Relaxed structures from a DFT study of Nb on Al's site in In3AlAs4 (P-43m)

They can include metastable forms and reference structures, such as a clean host or a free molecule. Learned potentials proposed many of the starting structures, and made any amorphous part.

A periodic cell (Al5As24In18Nb, charge +2), relaxed in r2SCAN+rVV10 with forces of up to 0.15 eV/Å left:
48
Lattice="-5.9727 -5.9727 5.9727 -5.9727 5.9727 5.9727 -5.9727 0 -11.9455" pbc="T T T"
In -8.988 0.038 -8.927
As -10.514 -1.44 -7.4
As -7.39 1.425 -7.405
Nb -11.947 -5.954 -5.968
In -8.916 -2.956 -5.996
Al -5.975 -0.005 -5.96
In -8.932 2.959 -5.938
As -10.51 -4.524 -4.525
As -7.393 -1.43 -4.526
As -10.517 1.424 -4.549
As -4.561 1.446 -4.548
As -13.361 4.542 -4.547
In -8.951 0.007 -2.987
In -3.039 -0.021 -3.02
In -5.992 2.988 -2.993
In -11.971 -2.94 -2.947
In -11.892 2.96 -2.95
As -10.491 -1.42 -1.425
As -4.552 -1.421 -1.417
As -13.377 1.421 -1.427
As -7.407 1.436 -1.436
As -10.51 4.559 -1.422
In -8.963 -3.002 -0.001
Al -11.924 0.005 0
Al -5.999 0 -0.002
In -8.957 2.98 0
As -13.371 -1.416 1.414
As -7.43 -1.426 1.423
As -10.507 1.434 1.433
As -4.55 1.421 1.423
As -7.411 4.562 1.425
In -5.95 -2.943 2.945
In -6.027 2.964 2.948
In -14.888 -0.024 3.018
In -8.966 0.003 2.987
In -11.933 2.982 2.985
As -7.408 -4.53 4.526
As -10.53 -1.428 4.525
As -13.365 1.444 4.546
As -7.4 1.424 4.544
As -4.56 4.552 4.545
In -8.99 2.954 5.936
In -9.007 -2.959 5.991
Al -11.946 -0.003 5.961
Al -5.969 0 5.968
As -7.4 -1.439 7.387
As -10.529 1.42 7.411
In -8.92 0.031 8.918

A periodic cell (Al5As24In18Nb, atomic moments summing to 1.4 μB), relaxed in r2SCAN+rVV10:
48
Lattice="-5.9727 -5.9727 5.9727 -5.9727 5.9727 5.9727 -5.9727 0 -11.9455" pbc="T T T"
As -7.387 1.422 -7.419
In -8.934 -2.957 -5.975
Al -5.963 0.002 -5.984
In -8.937 2.958 -5.977
As -4.551 1.443 -4.559
As -10.468 -4.488 -4.493
As -7.386 -1.412 -4.541
As -10.513 1.429 -4.541
In -5.969 -2.981 -2.986
In -11.941 -2.95 -2.965
In -14.909 0.001 -3.006
In -8.957 0.003 -2.99
In -3.012 0.001 -3.013
In -11.94 2.963 -2.962
As -10.51 -1.405 -1.413
As -4.541 -1.431 -1.432
As -13.381 1.421 -1.415
As -7.4 1.436 -1.439
As -10.507 4.542 -1.431
In -8.96 -2.981 -0.004
Al -11.95 0.006 0.018
Al -5.971 0.007 -0.018
Nb -0.007 0.007 0.005
In -8.96 2.979 -0.003
As -13.378 -1.433 1.431
As -7.409 -1.407 1.409
As -10.518 1.435 1.436
As -4.539 1.421 1.414
As -7.413 4.539 1.428
In -11.947 -2.981 2.983
In -5.978 -2.95 2.959
In -14.907 0.002 3.007
In -8.961 0.002 2.986
In -3.011 0 3.006
In -5.977 2.966 2.961
As -7.451 -4.489 4.489
As -10.534 -1.41 4.538
As -7.405 1.429 4.538
As -4.501 4.496 4.5
As -4.554 -1.428 4.554
As -13.367 1.442 4.554
In -8.986 -2.959 5.968
Al -11.958 0.001 5.983
Al -5.975 0.008 5.973
In -8.984 2.954 5.972
As -7.396 -1.428 7.391
As -10.534 1.42 7.418
As -7.454 4.486 7.451

A periodic cell (Al5As24In18Nb, charge -2, atomic moments summing to 1.3 μB), relaxed in r2SCAN+rVV10 with forces of up to 0.10 eV/Å left:
48
Lattice="-5.9727 -5.9727 5.9727 -5.9727 5.9727 5.9727 -5.9727 0 -11.9455" pbc="T T T"
As -7.354 1.417 -7.454
As -10.535 -1.425 -7.376
In -8.923 2.973 -6.05
Al -5.95 0.017 -5.996
In -8.954 -2.969 -5.943
As -10.487 -4.599 -4.593
As -13.341 -1.449 -4.57
As -10.504 1.447 -4.57
As -4.532 1.456 -4.563
As -7.385 -1.374 -4.548
In -11.855 -2.998 -3.033
In -5.985 -2.956 -2.989
In -14.882 -0.024 -3.013
In -8.969 0.028 -2.991
In -2.998 0.015 -2.994
In -11.952 2.961 -2.97
As -16.435 -1.387 -1.44
As -10.531 -1.38 -1.413
As -4.55 -1.434 -1.425
As -13.38 1.427 -1.407
As -7.388 1.448 -1.446
As -10.501 4.543 -1.437
In -8.96 -2.935 -0.01
Al -11.963 0.013 0.023
Al -5.97 0.015 -0.023
In -8.96 2.981 -0.002
As -13.372 -1.446 1.426
As -7.399 -1.385 1.408
As -10.534 1.445 1.439
As -4.551 1.441 1.394
As -7.415 4.53 1.438
As -1.586 -1.53 1.546
In -11.921 -2.958 2.986
In -6.017 -2.972 3.006
In -14.914 0.015 2.977
In -8.951 0.031 2.982
In -3.042 0.021 3.01
In -5.911 3.008 2.999
As -7.407 -4.574 4.542
As -7.392 1.443 4.542
As -10.522 -1.379 4.551
As -13.381 1.454 4.554
In -8.949 -2.98 5.928
Al -11.972 0.01 5.995
Al -5.976 -0.004 5.975
In -9.018 2.922 5.99
Nb -6.052 5.851 6.041
As -10.559 1.4 7.449

A periodic cell (Al5As24In18Nb, charge -2, atomic moments summing to 2.4 μB), relaxed in r2SCAN+rVV10:
48
Lattice="-5.9727 -5.9727 5.9727 -5.9727 5.9727 5.9727 -5.9727 0 -11.9455" pbc="T T T"
As -7.478 -1.469 -10.437
As -7.412 1.408 -7.443
Al -5.971 0.016 -6.021
In -8.937 2.996 -6.019
In -8.952 -3.008 -5.939
As -13.325 -1.482 -4.585
As -7.387 -1.391 -4.561
As -10.525 1.465 -4.56
As -4.572 1.467 -4.605
As -10.452 -4.567 -4.493
In -11.893 -3.009 -2.985
In -5.986 -2.955 -2.979
In -14.866 -0.071 -3.019
In -8.968 0.033 -3.018
In -3.027 0.027 -3.049
In -11.987 2.974 -2.956
As -16.436 -1.431 -1.479
As -7.395 1.444 -1.452
As -10.517 -1.38 -1.427
As -4.538 -1.415 -1.44
As -13.384 1.391 -1.404
As -10.503 4.535 -1.438
In -8.958 -2.926 0.001
Al -11.955 0.002 0.029
Al -5.968 0.017 -0.027
Nb -0.034 -0.018 0.006
In -8.966 2.974 -0.005
As -13.379 -1.428 1.442
As -7.4 -1.37 1.419
As -4.535 1.408 1.411
As -7.414 4.526 1.427
As -10.531 1.442 1.45
In -11.931 -2.964 2.979
In -6.011 -2.994 2.966
In -3.047 -0.057 3.018
In -14.879 0.036 3.038
In -8.949 0.038 3.009
In -5.931 2.989 2.973
As -7.467 -4.543 4.463
As -4.584 -1.475 4.58
As -10.532 -1.387 4.553
As -13.342 1.474 4.608
As -7.396 1.466 4.561
In -8.967 -2.999 5.928
Al -11.948 0.015 6.019
Al -5.974 -0.008 5.971
In -8.995 2.99 6.014
As -10.504 1.4 7.445

A periodic cell (Al5As24In18Nb, charge -4), relaxed in r2SCAN+rVV10 with forces of up to 0.21 eV/Å left:
48
Lattice="-5.9727 -5.9727 5.9727 -5.9727 5.9727 5.9727 -5.9727 0 -11.9455" pbc="T T T"
As -7.161 -1.257 -10.541
In -8.885 -0.065 -8.976
As -7.415 1.336 -7.286
In -9.481 -3.445 -6.478
In -8.938 3.009 -6.025
Al -11.918 0.087 -5.946
Al -5.947 -0.044 -5.828
Nb -11.302 -5.279 -5.288
As -7.52 -1.548 -4.71
As -4.418 1.41 -4.494
As -10.457 1.47 -4.498
As -9.853 -3.812 -3.852
In -12.466 -3.425 -3.442
In -6.138 -2.977 -2.977
In -8.981 -0.16 -3.006
In -5.936 2.933 -2.992
In -11.985 2.986 -2.97
In -14.952 -0.043 -2.928
In -2.859 0.026 -2.845
As -10.722 -1.553 -1.578
As -4.568 -1.431 -1.416
As -13.3 1.372 -1.437
As -7.411 1.384 -1.447
As -10.531 4.459 -1.305
As -16.513 -1.231 -1.192
In -9.018 -3.018 -0.201
Al -11.84 -0.026 -0.007
Al -5.937 0.048 0.038
In -8.88 2.976 0.056
As -7.499 -1.406 1.323
As -13.257 -1.493 1.402
As -10.507 1.479 1.484
As -4.477 1.499 1.465
As -7.31 4.579 1.466
In -15.355 -0.426 2.573
In -6.126 -2.949 2.942
In -8.948 0.029 3
In -5.841 3.113 3.11
As -4.66 -1.321 4.431
As -13.487 1.246 4.426
As -10.561 -1.385 4.531
As -7.375 1.501 4.559
As -7.205 -4.56 4.712
In -8.943 -2.965 5.845
Al -11.938 0.124 5.977
In -8.858 3.127 6.059
As -7.497 -1.308 7.304
As -10.477 1.518 7.449

A periodic cell (Al5As24In18Nb, charge -4, atomic moments summing to 1.3 μB), relaxed in r2SCAN+rVV10 with forces of up to 0.15 eV/Å left:
48
Lattice="-5.9727 -5.9727 5.9727 -5.9727 5.9727 5.9727 -5.9727 0 -11.9455" pbc="T T T"
As -7.306 -1.306 -10.564
In -8.896 -0.054 -8.906
As -7.399 1.4 -7.268
In -9.598 -3.621 -6.504
Al -11.924 0.066 -5.955
In -8.988 3.018 -6.001
Al -5.97 -0.025 -5.825
Nb -11.523 -5.484 -5.521
As -7.549 -1.55 -4.734
As -10.467 1.442 -4.501
As -4.435 1.432 -4.499
As -9.932 -3.988 -3.916
In -12.522 -3.646 -3.587
In -6.105 -2.894 -3.031
In -8.974 -0.172 -2.99
In -11.977 3.015 -3.031
In -5.969 2.965 -3.018
In -14.821 -0.059 -2.923
In -2.882 0.02 -2.885
As -10.746 -1.541 -1.58
As -7.417 1.406 -1.461
As -4.567 -1.42 -1.423
As -13.277 1.451 -1.407
As -10.526 4.534 -1.389
As -16.498 -1.276 -1.317
In -9.07 -2.91 -0.131
Al -11.822 0.007 -0.008
Al -5.937 0.068 0.013
In -8.942 2.981 0.002
As -7.475 -1.363 1.336
As -13.327 -1.426 1.408
As -4.464 1.467 1.447
As -7.356 4.542 1.442
As -10.511 1.494 1.499
In -6.104 -2.923 2.938
In -8.933 0.053 3.011
In -5.852 3.057 3.046
In -14.813 -0.089 3.095
As -10.563 -1.376 4.515
As -4.637 -1.366 4.489
As -7.268 -4.546 4.628
As -13.3 1.449 4.644
As -7.375 1.502 4.564
In -8.948 -2.954 5.849
In -8.935 3.05 6.047
Al -11.873 0.059 6.065
As -7.424 -1.368 7.308
As -10.455 1.465 7.515

A periodic cell (Al5As24In18Nb, charge -3, atomic moments summing to 0.7 μB), relaxed in r2SCAN+rVV10 with forces of up to 0.18 eV/Å left:
48
Lattice="-5.9727 -5.9727 5.9727 -5.9727 5.9727 5.9727 -5.9727 0 -11.9455" pbc="T T T"
As -7.242 -1.254 -10.568
In -8.906 -0.037 -8.958
As -7.429 1.413 -7.324
In -9.495 -3.38 -6.388
In -9.013 3.005 -6.01
Al -5.989 -0.022 -5.886
Nb -11.356 -5.381 -5.357
As -7.563 -1.542 -4.75
As -10.487 1.432 -4.507
As -4.43 1.37 -4.511
As -9.834 -4.079 -3.833
In -12.405 -3.404 -3.489
In -6.107 -2.932 -3.056
In -8.986 -0.164 -3.005
In -5.94 2.907 -3.024
In -11.99 3.005 -3.039
In -14.915 -0.023 -2.91
In -2.835 0.025 -2.839
As -10.747 -1.559 -1.608
As -7.43 1.388 -1.464
As -4.578 -1.422 -1.445
As -13.325 1.451 -1.431
As -10.543 4.467 -1.359
As -16.537 -1.248 -1.258
In -9.078 -2.978 -0.158
Al -11.874 -0.008 -0.046
Al -5.956 0.044 0.011
In -8.925 2.959 0.037
As -7.504 -1.401 1.321
As -13.289 -1.509 1.375
As -4.495 1.481 1.443
As -7.345 4.556 1.446
As -10.524 1.447 1.468
In -6.127 -2.945 2.931
In -8.95 0.024 2.998
In -14.794 -0.278 3.099
In -5.869 3.079 3.064
As -4.678 -1.316 4.432
As -10.57 -1.402 4.503
As -7.399 1.506 4.545
As -13.318 1.388 4.593
As -7.202 -4.542 4.709
In -8.966 -2.972 5.839
Al -11.864 0.059 6.046
Al -5.987 0.08 5.979
In -8.907 3.105 6.032
As -7.516 -1.316 7.296
As -10.459 1.508 7.481

A periodic cell (Al5As24In18Nb, charge -3, atomic moments summing to 1.9 μB), relaxed in r2SCAN+rVV10:
48
Lattice="-5.9727 -5.9727 5.9727 -5.9727 5.9727 5.9727 -5.9727 0 -11.9455" pbc="T T T"
As -7.332 -1.342 -10.584
In -8.895 -0.02 -8.976
As -7.408 1.444 -7.364
In -9.722 -3.716 -6.602
Al -11.923 0.027 -5.97
In -9.008 2.995 -5.983
Al -6.04 -0.021 -5.884
Nb -11.66 -5.66 -5.812
As -7.593 -1.57 -4.768
As -4.543 1.44 -4.554
As -10.534 1.455 -4.497
As -10.183 -4.34 -4.079
In -6.093 -2.846 -3.052
In -8.889 -0.058 -3.084
In -14.778 -0.085 -2.994
In -2.962 0.023 -2.996
In -12.004 3.044 -2.984
In -11.938 -2.938 -2.868
As -4.556 -1.413 -1.451
As -7.399 1.443 -1.476
As -16.456 -1.366 -1.436
As -10.508 -1.316 -1.377
As -13.309 1.431 -1.397
As -10.542 4.521 -1.348
In -8.989 -2.98 -0.045
Al -5.956 0.045 -0.04
In -8.97 2.94 0.015
Al -11.935 0.049 0.086
As -7.463 -1.34 1.348
As -4.515 1.421 1.415
As -7.384 4.513 1.428
As -13.389 -1.42 1.463
As -10.533 1.477 1.53
In -6.05 -2.874 2.923
In -11.914 -2.952 2.981
In -8.933 0.048 3.029
In -5.893 3 3.01
In -14.811 -0.067 3.223
As -7.344 -4.537 4.474
As -4.565 -1.347 4.496
As -10.497 -1.397 4.57
As -7.39 1.486 4.584
As -13.241 1.475 4.65
In -8.935 -3.047 5.897
In -8.976 3.03 6.037
Al -11.874 0.028 6.079
As -7.333 -1.508 7.333
As -10.458 1.437 7.508

A periodic cell (Al5As24In18Nb, charge -1, atomic moments summing to 1.9 μB), relaxed in r2SCAN+rVV10:
48
Lattice="-5.9727 -5.9727 5.9727 -5.9727 5.9727 5.9727 -5.9727 0 -11.9455" pbc="T T T"
As -10.546 -1.442 -7.366
As -7.374 1.413 -7.441
In -8.935 -2.968 -5.953
Al -5.947 0.016 -5.991
In -8.915 2.962 -6.01
Nb -11.971 5.838 -5.937
As -10.484 -4.535 -4.558
As -10.514 1.454 -4.554
As -4.537 1.458 -4.56
As -7.378 -1.386 -4.549
In -11.907 -2.987 -3.01
In -5.977 -2.961 -2.987
In -14.865 -0.015 -3.031
In -8.964 0.022 -2.999
In -3.002 0.032 -2.985
In -11.958 2.976 -2.962
As -16.383 -1.456 -1.508
As -10.518 -1.399 -1.429
As -4.548 -1.422 -1.426
As -13.375 1.422 -1.412
As -7.398 1.445 -1.444
As -10.497 4.549 -1.441
In -8.956 -2.947 -0.006
Al -11.946 0.009 0.013
Al -5.978 0.014 -0.013
In -8.962 2.985 -0.003
As -13.372 -1.431 1.426
As -7.4 -1.4 1.423
As -10.521 1.441 1.44
As -4.55 1.435 1.41
As -7.427 4.545 1.438
As -1.578 -1.507 1.543
In -11.938 -2.964 2.982
In -5.999 -2.984 2.998
In -14.915 0.027 2.979
In -8.954 0.018 2.992
In -3.061 0.002 3.027
In -5.955 2.995 2.973
As -7.409 -4.544 4.543
As -10.533 -1.394 4.546
As -7.404 1.454 4.546
As -13.376 1.453 4.551
In -8.968 -2.98 5.938
Al -11.974 0.006 5.988
Al -5.976 0.007 5.972
In -9.02 2.946 5.993
As -7.37 -1.448 7.36
As -10.548 1.399 7.438

A periodic cell (Al5As24In18Nb, charge +1, atomic moments summing to 0.7 μB), relaxed in r2SCAN+rVV10:
48
Lattice="-5.9727 -5.9727 5.9727 -5.9727 5.9727 5.9727 -5.9727 0 -11.9455" pbc="T T T"
As -10.515 -1.431 -7.401
As -7.385 1.423 -7.414
In -8.918 -2.951 -5.99
Al -5.963 0.005 -5.97
In -8.934 2.952 -5.955
As -10.492 -4.485 -4.513
As -7.387 -1.414 -4.539
As -10.508 1.417 -4.541
As -4.548 1.448 -4.546
As -13.384 4.482 -4.523
In -5.967 -2.981 -2.992
In -11.955 -2.94 -2.95
In -8.947 0.001 -2.981
In -3.021 -0.019 -3.012
In -11.911 2.949 -2.953
As -10.503 -1.409 -1.414
As -4.548 -1.428 -1.423
As -13.38 1.416 -1.419
As -7.402 1.442 -1.435
As -10.512 4.551 -1.427
In -8.96 -2.987 -0.003
Al -11.937 0.006 0.012
Al -5.985 0.006 -0.013
In -8.959 2.987 -0.002
As -13.374 -1.428 1.422
As -7.416 -1.412 1.412
As -10.515 1.441 1.431
As -4.543 1.419 1.417
As -7.409 4.55 1.426
In -5.962 -2.941 2.947
In -11.953 -2.979 2.986
In -14.901 -0.018 3.009
In -8.97 0.001 2.978
In -3.004 0.017 3.002
In -6.006 2.955 2.952
As -7.426 -4.486 4.51
As -10.533 -1.412 4.535
As -13.37 1.448 4.542
As -7.409 1.417 4.537
As -4.545 4.495 4.529
In -8.99 2.947 5.95
Nb -5.98 -5.956 5.98
In -9.003 -2.952 5.984
Al -11.958 0.004 5.97
Al -5.973 0.005 5.971
As -7.403 -1.43 7.397
As -10.535 1.418 7.415
In -8.939 0.015 8.937

A periodic cell (Al11As48In36Nb, charge +2), relaxed in r2SCAN+rVV10:
96
Lattice="5.9727 11.9455 5.9727 5.9727 5.9727 -11.9455 -5.9727 11.9455 -5.9727" pbc="T T T"
In 0.038 14.893 -14.888
As 1.426 16.496 -13.361
In 2.944 9.008 -11.907
Al 0.004 11.954 -11.938
In -2.977 14.946 -11.94
In 2.997 14.933 -11.934
Al 0.003 17.923 -11.928
In 2.983 20.901 -11.933
As 4.549 10.533 -10.519
As 1.428 13.381 -10.515
As -1.427 16.497 -10.511
As 4.542 16.5 -10.512
As 1.427 19.35 -10.511
As 4.543 22.462 -10.517
In 0.007 8.973 -8.951
In -2.942 11.989 -9.001
In 2.984 11.963 -8.951
In 0.01 14.947 -8.959
In 5.962 14.931 -8.967
In 2.979 17.921 -8.957
In 5.956 20.902 -8.958
In 2.983 23.881 -8.964
In 2.945 6.016 -8.914
In 5.938 9.007 -8.914
As 4.549 7.403 -7.389
As 1.434 10.523 -7.4
As 7.419 10.528 -7.39
As -1.417 13.375 -7.396
As 4.547 13.382 -7.399
As 1.429 16.496 -7.395
As 7.389 16.498 -7.398
As 4.537 19.348 -7.402
As 1.423 22.463 -7.406
As 7.389 22.471 -7.417
As 4.529 25.311 -7.397
Al 0.006 5.982 -5.969
In 2.986 8.975 -5.962
Al 5.966 11.948 -5.976
Al 0.017 11.95 -5.97
In 2.983 14.933 -5.976
In 8.916 14.893 -6.012
In -2.942 14.98 -6.007
Al -0.004 17.921 -5.979
Al 5.953 17.92 -5.975
In 2.978 20.906 -5.988
In -2.943 8.921 -5.935
As 1.438 19.343 -4.551
As 7.39 19.345 -4.55
As 4.548 22.448 -4.556
As 1.429 7.408 -4.544
As -1.417 10.525 -4.547
As 4.551 10.523 -4.544
As -4.537 13.385 -4.537
As 1.434 13.377 -4.545
As 7.394 13.37 -4.533
As -1.418 16.501 -4.527
As 4.539 16.491 -4.55
As 10.506 16.485 -4.534
In 0.038 3.035 -3.029
In -2.976 5.982 -2.977
In 2.994 5.99 -2.989
In 0.01 8.961 -2.977
In 5.969 8.961 -2.989
In 2.988 11.948 -2.994
In 0.012 14.929 -2.99
In 5.957 14.934 -2.995
In 2.982 17.908 -2.991
In -0.04 20.867 -3.031
In -2.942 11.913 -2.941
As 1.426 4.559 -1.424
As -1.426 7.41 -1.426
As 4.546 7.409 -1.426
As 1.433 10.527 -1.431
As -1.419 13.394 -1.418
As 4.543 13.375 -1.436
As 1.429 16.489 -1.43
As 7.389 16.476 -1.425
As -1.424 19.339 -1.424
As 4.548 19.339 -1.445
As 1.439 22.458 -1.44
Nb -0.001 0.002 -0.001
Al 0.002 5.99 0.002
In 2.978 8.958 -0.011
Al -0.001 11.936 -0.001
Al 5.971 11.947 -0.02
In 2.988 14.929 -0.017
Al 0 17.899 -0.001
As 1.427 7.412 1.428
As 4.546 10.525 1.415
As 1.417 13.394 1.418
As 7.395 13.373 1.416
As 4.529 16.498 1.416
As 1.424 19.336 1.424
In 2.938 11.911 2.938
In 2.977 5.981 2.977
As 4.535 13.384 4.535

A periodic cell (Al11As48In36Nb, atomic moments summing to 1.4 μB), relaxed in r2SCAN+rVV10:
96
Lattice="5.9727 11.9455 5.9727 5.9727 5.9727 -11.9455 -5.9727 11.9455 -5.9727" pbc="T T T"
As 1.471 19.391 -16.445
In -0.001 14.908 -14.907
As 1.429 16.489 -13.369
Nb 5.972 5.97 -11.944
In 2.965 8.98 -11.944
Al 0.003 11.944 -11.943
In -2.987 14.93 -11.937
In 2.987 14.93 -11.946
Al 0 17.917 -11.945
In 2.985 20.906 -11.94
As 4.544 10.519 -10.515
As 1.428 13.373 -10.518
As -1.428 16.491 -10.517
As 4.546 16.486 -10.518
As 1.427 19.346 -10.517
As 7.39 19.352 -10.526
As 4.543 22.466 -10.515
As 7.398 25.319 -10.518
In 0.007 8.958 -8.959
In -2.964 11.944 -8.979
In 2.985 11.946 -8.959
In 0 14.93 -8.962
In 5.971 14.928 -8.958
In 2.987 17.916 -8.964
In 5.967 20.905 -8.959
In 2.982 23.885 -8.955
In 2.964 5.971 -8.935
In 5.972 8.982 -8.935
As 4.542 7.402 -7.397
As 1.429 10.518 -7.4
As 7.404 10.532 -7.385
As -1.426 13.375 -7.402
As 4.542 13.372 -7.399
As 1.43 16.486 -7.407
As 7.397 16.486 -7.402
As 4.545 19.341 -7.405
As 1.423 22.457 -7.399
As 7.391 22.474 -7.41
As 4.536 25.305 -7.386
Al 0 5.972 -5.968
In -2.962 8.936 -5.972
In 2.982 8.956 -5.972
Al 0 11.945 -5.972
Al 5.961 11.944 -5.964
In 2.985 14.93 -5.974
In 8.932 14.905 -5.971
In -2.963 14.954 -5.972
Al 0.007 17.916 -5.983
Al 5.973 17.915 -5.974
In 2.991 20.904 -5.979
As 1.44 19.334 -4.561
As 4.559 22.454 -4.554
As 1.425 7.4 -4.542
As -1.425 10.517 -4.543
As 4.537 10.513 -4.543
As 1.427 13.374 -4.544
As 7.382 13.361 -4.53
As 10.47 16.441 -4.499
As -1.413 16.505 -4.54
As 4.546 16.486 -4.548
As 7.401 19.343 -4.545
In 0 3.008 -3.006
In -2.988 5.98 -2.986
In 2.986 5.973 -2.987
In -0.001 8.958 -2.985
In 5.97 8.957 -2.988
In -2.966 11.945 -2.965
In 2.981 11.943 -2.985
In 0.004 14.934 -2.987
In 5.965 14.933 -2.98
In 2.99 17.913 -2.99
In 0 20.879 -3.012
As 1.472 22.414 -1.473
As 1.43 4.546 -1.428
As -1.427 7.4 -1.426
As 4.545 7.399 -1.43
As 1.427 10.513 -1.425
As -1.417 13.381 -1.416
As 4.539 13.368 -1.427
As 1.429 16.493 -1.429
As 7.389 16.482 -1.411
As -1.429 19.346 -1.428
As 4.558 19.334 -1.436
Al 0.001 5.971 0.002
In 2.987 8.954 -0.001
Al 0 11.94 0.001
Al 5.971 11.942 0.001
In 2.985 14.931 -0.004
Al -0.001 17.918 0
As 1.427 7.4 1.429
As 4.542 10.513 1.425
As 7.399 13.37 1.43
As 4.533 16.502 1.419
In 2.986 5.976 2.987
In 2.965 11.942 2.966
As 4.5 13.416 4.502

A periodic cell (Al11As48In36Nb, charge +1, atomic moments summing to 0.7 μB), relaxed in r2SCAN+rVV10:
96
Lattice="5.9727 11.9455 5.9727 5.9727 5.9727 -11.9455 -5.9727 11.9455 -5.9727" pbc="T T T"
In 2.987 11.947 -14.921
In 0.015 14.904 -14.906
As 4.545 13.375 -13.371
As 1.422 16.492 -13.372
In 2.95 8.997 -11.921
Al 0.001 11.953 -11.941
In 2.988 14.932 -11.945
Al 0 17.916 -11.937
In 2.984 20.899 -11.939
Nb 5.972 29.858 -11.943
As 4.547 10.525 -10.514
As 1.43 13.378 -10.517
As -1.43 16.491 -10.515
As 4.54 16.491 -10.517
As 1.426 19.345 -10.515
As 7.388 19.355 -10.524
As 4.542 22.46 -10.518
As 7.397 25.308 -10.515
In -2.955 11.963 -8.989
In 2.984 11.954 -8.953
In 0.004 14.938 -8.961
In 5.966 14.928 -8.966
In 2.984 17.918 -8.959
In 5.961 20.902 -8.957
In 2.98 23.88 -8.962
In 2.954 5.99 -8.925
In 0.006 8.961 -8.95
In 5.956 8.983 -8.934
As 4.548 7.397 -7.398
As 1.43 10.519 -7.398
As 7.412 10.521 -7.397
As -1.42 13.373 -7.402
As 4.544 13.377 -7.4
As 1.43 16.49 -7.401
As 7.392 16.488 -7.402
As 4.541 19.343 -7.4
As 10.471 19.369 -7.405
As 1.424 22.458 -7.402
As 7.383 22.472 -7.407
As 4.529 25.311 -7.397
In 2.986 2.989 -5.965
Al 0.007 5.967 -5.964
In 2.984 8.96 -5.971
Al 0.006 11.944 -5.97
Al 5.96 11.936 -5.976
In 2.984 14.93 -5.974
In 8.917 14.888 -5.993
In -2.947 14.97 -5.994
Al 0.005 17.922 -5.98
Al 5.965 17.914 -5.973
In 2.986 20.905 -5.98
In -2.948 8.917 -5.95
As 4.556 22.45 -4.553
As 1.428 7.402 -4.544
As -1.421 10.516 -4.542
As 4.541 10.512 -4.545
As -4.5 13.399 -4.537
As 1.43 13.373 -4.545
As 7.381 13.354 -4.537
As -1.409 16.503 -4.538
As 4.542 16.487 -4.548
As 10.466 16.46 -4.534
As 1.44 19.342 -4.548
As 7.393 19.342 -4.544
In 0.016 3.009 -3.007
In 2.989 5.98 -2.989
In 0.005 8.957 -2.979
In 5.969 8.956 -2.988
In -2.956 11.929 -2.955
In 2.984 11.943 -2.991
In 0.009 14.93 -2.988
In 5.959 14.927 -2.99
In 2.987 17.909 -2.986
In -0.018 20.877 -3.01
As 1.426 4.551 -1.428
As 4.544 7.402 -1.427
As 1.433 10.517 -1.427
As -1.416 13.384 -1.419
As 4.541 13.368 -1.43
As 1.431 16.487 -1.426
As 7.388 16.472 -1.42
As -1.427 19.337 -1.428
As 4.559 19.327 -1.434
As 1.477 22.433 -1.437
Al 0 5.978 0.001
In 2.986 8.957 -0.002
Al 0 11.934 0
Al 5.971 11.941 -0.008
In 2.985 14.924 -0.006
Al 0 17.905 0.001
As 1.428 7.403 1.427
As 4.549 10.518 1.427
As 7.393 13.368 1.427
As 4.53 16.49 1.426
In 2.985 5.974 2.976
In 2.955 11.927 2.957

A periodic cell (Al5As24In18Nb, charge +2), relaxed in HSE06:
48
Lattice="-5.9727 -5.9727 5.9727 -5.9727 5.9727 5.9727 -5.9727 0 -11.9455" pbc="T T T"
As -10.514 -1.437 -7.399
As -7.396 1.43 -7.404
In -8.911 -2.951 -6.005
Al -5.973 0.001 -5.958
In -8.929 2.957 -5.925
As -10.505 -4.523 -4.525
As -7.395 -1.43 -4.529
As -10.511 1.419 -4.542
As -4.552 1.449 -4.544
As -13.37 4.535 -4.54
In -8.946 0 -2.983
In -3.039 -0.039 -3.026
In -5.985 2.987 -2.987
In -11.978 -2.939 -2.946
In -11.88 2.958 -2.947
As -10.494 -1.425 -1.429
As -4.557 -1.422 -1.421
As -13.372 1.427 -1.43
As -7.407 1.439 -1.435
As -10.511 4.556 -1.417
In -8.961 -2.998 -0.002
Al -11.923 0.004 0
Al -5.999 0.002 -0.001
In -8.959 2.976 -0.001
As -13.365 -1.42 1.42
As -7.426 -1.429 1.428
As -10.511 1.438 1.432
As -4.552 1.427 1.428
As -7.41 4.557 1.417
In -5.941 -2.941 2.943
In -6.038 2.961 2.945
In -14.885 -0.038 3.025
In -8.973 -0.001 2.98
In -3.021 0.044 3.02
In -11.935 2.983 2.982
As -7.415 -4.527 4.524
As -10.526 -1.427 4.528
As -13.368 1.448 4.541
As -7.405 1.419 4.537
As -4.556 4.546 4.542
In -8.992 2.953 5.919
Nb -5.978 -5.956 5.977
In -9.011 -2.952 6.001
Al -11.948 0.002 5.959
Al -5.971 0.005 5.97
As -7.403 -1.434 7.392
As -10.523 1.427 7.406
In -8.92 0.041 8.918

A periodic cell (Al5As24In18Nb, charge +1, net moment 1 μB), relaxed in HSE06:
48
Lattice="-5.9727 -5.9727 5.9727 -5.9727 5.9727 5.9727 -5.9727 0 -11.9455" pbc="T T T"
As -10.515 -1.431 -7.401
As -7.385 1.423 -7.414
In -8.918 -2.951 -5.99
Al -5.963 0.005 -5.97
In -8.934 2.952 -5.955
As -10.492 -4.485 -4.513
As -7.387 -1.414 -4.539
As -10.508 1.417 -4.541
As -4.548 1.448 -4.546
As -13.384 4.482 -4.523
In -5.967 -2.981 -2.992
In -11.955 -2.94 -2.95
In -8.947 0.001 -2.981
In -3.021 -0.019 -3.012
In -11.911 2.949 -2.953
As -10.503 -1.409 -1.414
As -4.548 -1.428 -1.423
As -13.38 1.416 -1.419
As -7.402 1.442 -1.435
As -10.512 4.551 -1.427
In -8.96 -2.987 -0.003
Al -11.937 0.006 0.012
Al -5.985 0.006 -0.013
In -8.959 2.987 -0.002
As -13.374 -1.428 1.422
As -7.416 -1.412 1.412
As -10.515 1.441 1.431
As -4.543 1.419 1.417
As -7.409 4.55 1.426
In -5.962 -2.941 2.947
In -11.953 -2.979 2.986
In -14.901 -0.018 3.009
In -8.97 0.001 2.978
In -3.004 0.017 3.002
In -6.006 2.955 2.952
As -7.426 -4.486 4.51
As -10.533 -1.412 4.535
As -13.37 1.448 4.542
As -7.409 1.417 4.537
As -4.545 4.495 4.529
In -8.99 2.947 5.95
Nb -5.98 -5.956 5.98
In -9.003 -2.952 5.984
Al -11.958 0.004 5.97
Al -5.973 0.005 5.971
As -7.403 -1.43 7.397
As -10.535 1.418 7.415
In -8.939 0.015 8.937
